Within rev-vdW-DF2, substitutional Ir at the Co site 0.7 Å below the Si-terminated CoSi₂(111) surface (remark: this method missed its lab check on pure metals; the thin clean slab is slightly more stable with its upper planes slid) is found to have an Ir_Co defect formation energy (μ_Ir from solid Ir, μ_Co from ferromagnetic bulk Co) of -0.21 eV and an impurity segregation energy, E(this site) − E(same site type 3.8 Å deep) of -0.39 eV.
Ru on Ge's site in rutile GeO2 [P42/mnm] (in its lowest form at each charge) was studied in HSE (remark: the supercell may bias an open shell's anisotropy; not checked against measurements), where its ∂E^f/∂ε_biax, (001) plane, tensile ε > 0, q = -1, E_F = VBM equals -66 meV/% and its formation energy change per unit tensile strain under [100] uniaxial stress, q = -1, E_F at the valence band maximum equals -18 meV/%.
a free-standing (110) slab of tetragonal (P42/nmc) Hf₀.₅Zr₀.₅O₂ with 6 cation layers (indexed on a 3.6 × 3.6 × 5.2 Å cell, Hf and Zr in alternate planes, with 1 HCl taken up on each face per 26 Å² cell) was studied in r2SCAN+rVV10 (remark: not checked against measurements; it may have no barrier to the lower form; only metastable), where its cation-plane spacing d(1–2), numbered from the outermost plane, mean of top and bottom equals 2.445 angstrom, its cation-plane spacing d(2–3), numbered from the outermost plane, mean of top and bottom equals 2.596 angstrom and its cation-plane spacing d(3–4), numbered from the outermost plane, mean of top and bottom equals 2.523 angstrom.
Within RPBE//r2SCAN+rVV10, MoCl5 adsorbed on bare Co(0001) slab (0.84 nm² cell) (remark: not checked against measurements; the adsorbed molecule has a nearly broken bond) is found to have a molecular adsorption energy (negative if bound) of -1.77 eV.
Ga₀.₇₅Sc₀.₂₅N (wurtzite), Gd content 8.33% of cation sites (stress-free, one quasi-random Ga32Sc12Gd4N48 cell) was studied in LDA (remark: not checked against measurements), where its open-circuit longitudinal sound velocity along the c axis equals 6.65 km/s.
Within PBE0-D3(BJ)/SMD//B3LYP-D4, the aqueous oxidation of the Ge-H bond of GeH(GeH3)F-H (a cluster model of germanium) by H2O2 (3 further explicit waters, etchant at 1 mol/L, multistep oxidation) (remark: this method missed its lab check; the change with temperature is unreliable; ωB97M-V's barriers for Ge and SiGe are far above those from measured etch rates) is found to have a decadic logarithm of the Eyring–Polanyi rate per bond in s⁻¹ at 80 °C with etchant at 1 mol dm⁻³ of -7.9.
Within LAK on r2SCAN geometries, the 96 O atoms in a-InGaZnO₄ (low density, 4.75 g/cc) (defect-free, quenched sample 3) (remark: such values missed their lab check; a learned potential made the glass) is found to have a site-averaged absolute value of C_Q for ¹⁷O (all O sites) of 4.02 MHz, a mean absolute value of C_Q (e²qQ/h) for ¹⁷O at the 70 sites bound to 3 metal centres of 4.53 MHz and a mean absolute value of C_Q (e²qQ/h) for ¹⁷O at the 26 sites bound to 4 metal centres of 2.64 MHz.
Within transition-state theory on r2SCAN-D4//PBE0-D3(BJ), the gas-phase reaction MoF6 + H2 → MoHF5 + HF (remark: not checked against measurements) is found to have a log10 k_eff (s⁻¹) per molecule at 100 Pa co-reactant pressure and 200 °C of -13.0, a log10 k_eff (s⁻¹) per molecule at 100 Pa co-reactant pressure and 300 °C of -10.0 and a log10 k_eff (s⁻¹) per molecule at 100 Pa co-reactant pressure and 400 °C of -7.8.
The Re solute–vacancy exchange jump into a neighboring W site of tungsten [#229] (2.74 Å jump with fractional vector 0.5, 0.5, 0.5) was studied in RPBE (remark: not checked against measurements), where its migration energy E_m equals 1.75 eV.
The reaction Ge-S + HF → Ge-F + H-S of one molecule with one Ge-S bond in amorphous-phase GeS₂ (at one 2.26 Å bond picked as typical, with the attacked Ge bonded to 4 S, and the leaving S to 2 Ge at an angle of 82° to the bond) was studied in r2SCAN on r2SCAN+rVV10 geometries (remark: the same calculation in r2SCAN+rVV10 missed its lab check on reaction energies; a learned potential made the glass), where its E(product) − E(empty glass) − E(free molecule) equals -0.03 eV.
wurtzite Al0.83Sc0.17N with Lu on 4.17% of the cation sites (stress-free, one quasi-random Al38Sc8Lu2N48 cell) was studied in r2SCAN+rVV10, where its mean BEC of Al perpendicular to c equals 2.59 e, its average Born effective charge of Al, ∥ c equals 2.72 e, its mean BEC of Lu perpendicular to c equals 2.79 e, its average Born effective charge of Lu, ∥ c equals 3.11 e, its mean BEC of Sc perpendicular to c equals 3.01 e and its average Born effective charge of Sc, ∥ c equals 3.23 e.
Within HSE06-D3//r2SCAN+rVV10, adsorbed BCl₂ on alpha-cristobalite SiO₂(101), 4.9 single SiOH/nm² (coverage 0.61 per nm², intact) (remark: the same calculation in r2SCAN+rVV10 missed its lab check; at best metastable, as a reacted form is lower in r2SCAN+rVV10) is found to have an adsorption energy (negative if bound) of -0.85 eV.
a superlattice built from repeated rutile TiO₂/HfO₂ (100) bilayers (3 and 1 cation planes in turn, stress-free, space group P2, the ideal rutile cell's axes, single domain at 0 K and fixed strain) was studied in r2SCAN+rVV10 with PBEsol's Born charges and ε∞ (remark: this method missed its lab check; the cell is polar, so this may be a frozen ferroelectric's response; undoped rutile TiO2 comes out much too soft), where its mean out-of-plane relative permittivity over a field sweep of ±1 MV cm⁻¹ equals 66.8, its ΔP_⊥ at an out-of-plane field of 1 MV/cm equals 5.82 μC cm⁻² and its stored energy density U at 1 MV/cm along the stacking direction equals 2.89 J/cm³.
Within transition-state theory on rev-vdW-DF2//r2SCAN+rVV10, the reaction Ru(EtCp)2 → C14H17Ru* + H* (by C-H scission; Ru(EtCp)2 = bis(ethylcyclopentadienyl)ruthenium) at a full inhibitor layer of ethanethiol (bound by EtSH → C2H5S* + ½ H2; 6.3 per nm²), less one molecule per cell, on bare Ru(0001) slab (1.57 nm² cell, gas at 10 Pa) (remark: not checked against measurements; an unconfirmed saddle; assumes that the H is carried off; with estimated vibrations) is found to have a base-10 logarithm of the per-site net rate in s⁻¹ at 150 °C, assuming no competing reactions of -7.1, a base-10 logarithm of the per-site net rate in s⁻¹ at 250 °C, assuming no competing reactions of -6.0 and a base-10 logarithm of the per-site net rate in s⁻¹ at 350 °C, assuming no competing reactions of -5.3.
Within RPBE//rev-vdW-DF2, Ni(CH₂CHCH₂)₂(g) + Si₂H₆(g) → NiSi₂(s) + 2 CH₃CHCH₂(g) + 2 H₂(g) (remark: this method missed its lab check, putting depositions too far uphill) is found to have a ΔE_rxn (electronic) of -2.76 eV, a reaction free energy ΔG(T = 200 °C, p_i = 1 bar for each gas) of -3.82 eV, a reaction free energy ΔG(T = 300 °C, p_i = 1 bar for each gas) of -4.06 eV and a reaction free energy ΔG(T = 400 °C, p_i = 1 bar for each gas) of -4.30 eV.
Within r2SCAN molecular dynamics, the recoil ejection of Cl from the surface of hydroxylated monoclinic HfO2(-111), with 2.3 terminal OH and 2.3 bridging OH per nm², then modified (OH replaced by Cl: 0.8 per nm²) (kick along the outward normal to the Cl atom, which has 3 Cl-Hf bonds to the surface and is outermost, 1.31 nm² cell at 0 K, one trajectory after a recoil of 6.254 eV) (remark: the fragment may still share charge with the slab where its flight was stopped) is found to have a force on Cl at 8.8 fs (positive back toward the surface) of 1.51 eV/Å, a force on Cl at 19.3 fs (positive back toward the surface) of 1.46 eV/Å, a force on Cl at 28.3 fs (positive back toward the surface) of 1.17 eV/Å, a force on Cl at 38.8 fs (positive back toward the surface) of 0.87 eV/Å and a force on Cl at 50.8 fs (positive back toward the surface) of 0.69 eV/Å.